DFT results

crystal; symmetry; theory; mass-specific heat capacity at 300 K [J g⁻¹ K⁻¹]
Y3ScO6; R-3; r²SCAN; 0.493